Computed values

At the LAK on r2SCAN geometries level, an O atom (bonded to 3 In and 1 Zn; 2.67 Å from the defect) at an O vacancy (charge 0; the missing O was bonded to 2 In, 1 Ga and 1 Zn; nearest metals In at 2.1 Å, Zn at 2.2 Å, In at 2.3 Å, Ga at 2.4 Å and Zn at 3.3 Å) in a-InGaZnO4 (remark: such values missed their lab check; a learned potential made the glass) shows a quadrupole coupling C_Q of ¹⁷O of -1.43 MHz.